DFT results

DFT-r2SCAN predicts that CeRhPd6 [P4/mmm, no. 123] has an incompressibility of 166 GPa.